calcium zinc antimonide Ca2ZnSb2 in P21/c, #14 by r²SCAN+rVV10 -> Vzz at the Zn nucleus 4.60 ×10²¹ V/m², η of the EFG at Zn 0.52, Zn quadrupolar coupling magnitude 13.6 MHz, highest nuclear quadrupole resonance frequency of zinc 3.88 MHz
PtAu2 intermetallic in P-3m1, #164 by r²SCAN -> mean imaginary dielectric constant ε₂ due to interband transitions at wavelengths of 800 to 2500 nm 30
Mo4Rh3Pt2 in C2/m by r²SCAN -> average volume of molybdenum atoms by Bader partitioning 13.2 Å^3, average volume of rhodium atoms by Bader partitioning 15.0 Å^3, average volume of platinum atoms by Bader partitioning 17.3 Å^3
K2NaAcCl6 in P21/c by r²SCAN+rVV10 -> Na quadrupolar coupling magnitude 0.419 MHz, highest nuclear quadrupole resonance frequency of sodium 0.214 MHz, Vzz at the Ac nucleus 3.62 ×10²¹ V/m², η of the EFG at Ac 0.97
lanthanum ruthenium germanide LaRuGe in P4/nmm, #129 by r²SCAN -> number of electrons in occupied 5d states per La atom 2.2, centroid of the occupied La 5d PDOS (EF = 0) -2.06 eV, number of electrons in occupied 4f states per La atom 0.2, centroid of the occupied La 4f PDOS (EF = 0) -1.79 eV, number of electrons in occupied 4d states per Ru atom 7.4, centroid of the occupied Ru 4d PDOS (EF = 0) -2.30 eV
LaCo2AsN in Cmcm, #63 by r²SCAN -> d ln μ/d ln V of the magnetic moment μ 1.60, bulk modulus of elasticity 138 GPa
silver metagermanate in Cmc21, #36 by r²SCAN shifted to the HSE06 gap -> index of refraction along a at a wavelength of 589 nm 2.42, refractive index for 589 nm light polarised parallel to the b-axis 2.30, refractive index along the c axis at 589 nm 2.26
LaPd2GeSi in I4mm, #107 by r²SCAN -> bulk elastic modulus 120 GPa
Zr2VAl in P4/mmm by r²SCAN -> σ_abs/V for a small spherical nanoparticle in water at λ = 400–700 nm 9.7 μm²/μm³, σ_abs/V for a small spherical nanoparticle in water at λ = 700–1350 nm 4.2 μm²/μm³
thallium indium vanadium fluoride Tl2InVF6 in P-1, #2 by r²SCAN+U -> magnitude of the spin contribution to the vanadium magnetic moment in the presence of SOC 1.53 Bohr magnetons, net spin moment with SOC 2.00 μB per formula unit
Mg3BiN in C2/m by r²SCAN -> optical reflectivity R at 450 nm 49 %, optical reflectivity R at 550 nm 52 %, optical reflectivity R at 633 nm 53 %, optical reflectivity R at 650 nm 54 %
NiCu5Ga2 intermetallic in P4/mmm, #123 by r²SCAN -> Vzz at the Ni nucleus -4.60 ×10²¹ V/m², η of the EFG at Ni 0.00, Ni quadrupolar coupling magnitude 18.0 MHz, highest nuclear quadrupole resonance frequency of nickel 9.01 MHz
Cs2RbTl3Br6 in C2/m by r²SCAN+rVV10 shifted to the HSE06 gap -> direct absorption edge (α = 1 μm⁻¹) 4.39 eV, calculated onset energy in excess of the band gap Eg 0.35 eV, direct absorption edge (α = 10 μm⁻¹) 4.88 eV, α at 589 nm (direct transitions only) 0.00 per μm, ideal solar cell efficiency for a 0.5 μm thick absorber with direct absorption only 0.0 %
Ag2Cu(SeO3)2 in C2/m, #12 by r²SCAN+U+rVV10 -> magnetic moment per atom 0.09 μB per atom
RbTlCu2Br4 in I222 by r²SCAN+rVV10 shifted to the HSE06 gap -> index of refraction along a at a wavelength of 589 nm 2.05, refractive index for 589 nm light polarised parallel to the b-axis 2.02, refractive index along the c axis at 589 nm 2.04
Cs2RbTlBr6 in P21/c by r²SCAN+rVV10 -> number of electrons in occupied 6p states per Tl atom 1.4, number of electrons in occupied 4p states per Br atom 5.5, normalized first moment of the occupied Br 4p projected density of states about the VBM -0.72 eV
Sc3NbAl8 intermetallic in R3m, #160 by r²SCAN -> real part of the dielectric constant at a wavelength of 633 nm 1.3, dielectric loss factor ε″ at 633 nm wavelength 31
Zr3Ir2PtAl3 intermetallic in P-62m, #189 by r²SCAN -> mean Bader charge on zirconium atoms 1.69 e, mean Bader charge on iridium atoms -3.14 e, mean Bader charge on platinum atoms -3.63 e, mean Bader charge on aluminum atoms 1.61 e
Ba4Sr5Ca4 intermetallic in I4/m, #87 by r²SCAN -> Ca quadrupolar coupling magnitude 0.422 MHz, highest nuclear quadrupole resonance frequency of calcium 0.090 MHz
CsBa(CO3)F in P-6m2, #187 by r²SCAN + spin-orbit coupling -> valence-band spin splitting Δv 0.00 meV, spin splitting ΔCB 0.00 meV
Mn2O(PO4) in C2/c, #15 by r²SCAN+U -> number of electrons in occupied 3d states per Mn atom 5.0, normalized first moment of the occupied Mn 3d projected density of states about the VBM -3.35 eV, number of electrons in occupied 3p states per P atom 1.0, normalized first moment of the occupied P 3p projected density of states about the VBM -6.67 eV, number of electrons in occupied 2p states per O atom 5.1, normalized first moment of the occupied O 2p projected density of states about the VBM -4.33 eV
Ti2CSb in R-3m, #166 by r²SCAN -> calculated Eg^SOC 0.00 eV
bismuth antimonide Bi3Sb in R3m, #160 by r²SCAN+rVV10 -> −ε′/ε″ (633 nm) 0.37, solar-weighted absorptance of an optically thick sample 26 %, daylight transmittance of a 10 nm film 9 %, bandwidth of hyperbolic dispersion 0.00 eV, mean imaginary dielectric constant ε₂ due to interband transitions at wavelengths of 800 to 2500 nm 73
ScMgPt2Ga4 intermetallic in Amm2, #38 by r²SCAN -> plasma energy ħω_p 4.85 eV, rms Fermi velocity ⟨v_F²⟩^(1/2) 6.82 ×10⁵ m/s, interconnect figure of merit ρλ 15.1 ×10⁻¹⁶ Ω m², lowest plasma frequency ωp 4.39 eV, plasma frequency along the direction where it is highest 5.61 eV, ρλ product along the best axis 11.3 ×10⁻¹⁶ Ω m²
ScZnAl2 intermetallic in Ama2, #40 by r²SCAN -> density of states at the Fermi level 0.35 per eV per atom
CsGd2CuSeS3 in Cmcm by r²SCAN+rVV10 -> hole eff. mass (a direction) 1.3 mₑ, hole effective mass along the c axis 3.4 mₑ, hole effective mass along [010] 8.4 mₑ
Na3Sc2V3O12 garnet by r²SCAN -> average volume of sodium atoms by Bader partitioning 8.4 Å^3, average volume of scandium atoms by Bader partitioning 8.3 Å^3, average volume of vanadium atoms by Bader partitioning 7.4 Å^3, average volume of oxygen atoms by Bader partitioning 15.4 Å^3
Ba2AlBiAs in P21/m by r²SCAN+rVV10 -> bulk elastic modulus 26 GPa
silver nickel iron fluoride Ag2NiFeF7 in Imma, #74 by r²SCAN+U -> mean atomic volume 13.2 Å³/atom
Ag2Zn2Al in C2/c by r²SCAN -> free-carrier plasma energy without interband screening 7.91 eV, smallest eigenvalue of the unscreened plasma frequency tensor 7.70 eV, energy of the lowest plasmon mode 12.21 eV, −ε′/ε″ (633 nm) 0.08, solar-weighted absorptance of an optically thick sample 28 %, daylight transmittance of a 10 nm film 14 %
Na2(OH)Cl in P21/m, #11 by r²SCAN -> mean atomic volume 15.1 Å³/atom
La(SH)S in P21/m by r²SCAN -> Vzz at the La nucleus -2.30 ×10²¹ V/m², η of the EFG at La 0.05, La quadrupolar coupling magnitude 11.4 MHz, highest nuclear quadrupole resonance frequency of lanthanum 2.45 MHz, Vzz at the H nucleus 2.23 ×10²¹ V/m², η of the EFG at H 0.01